First-principles data

TaNbIr [Fmmm]
functional: r2SCAN-L
theoretical bandgap energy: 0.00 eV

IrGa2Al6 [P-62m]
functional: r²SCAN
theoretical bandgap energy: 0.00 eV

SrRh2SiGe [P4/nmm]
functional: HSE06
theoretical bandgap energy: 0.00 eV

Sc2Hf3Fe [P63/mmc]
functional: HSE06
theoretical bandgap energy: 0.00 eV

WTiTe4 [Cm]
functional: r2SCAN+SOC
theoretical bandgap energy: 0.00 eV

Sn$_3$Hf$_2$Te$_{10}$ [No. 164], +1% equibiaxial strain in (0001)
functional: HSE06+D3(BJ)
theoretical bandgap energy: 0.00 eV

ordered SnSe$_{0.75}$Te$_{0.25}$, two-dimensional (2D) nanosheet, strained +1.5% along both in-plane axes
functional: r²SCAN
theoretical bandgap energy: 1.47 eV

Hf4Si2CN [P-3m1]
functional: HSE12s
theoretical bandgap energy: 0.00 eV